crystal, space group, theory, result
GdMgB₅O₁₀, P2₁/c, r2SCAN, average Bader charge of Gd 2.28 e; average Bader charge of Mg 1.78 e; average Bader charge of B 2.43 e; average Bader charge of O -1.62 e
Rb2CmCl5, Pnma, r2SCAN+rVV10, average Bader charge of Rb 0.86 e; Bader partial charge averaged over Cm sites 2.07 e; average Bader charge of Cl -0.76 e
Ag₂InGa₂, C2/m, r2SCAN, average Bader charge of Ag -0.32 e; average Bader charge of In 0.41 e; average Bader charge of Ga 0.12 e
TcTeS, F-43m, r2SCAN, average Bader charge of Tc 0.70 e; average Bader charge of Te -0.15 e; average Bader charge of S -0.55 e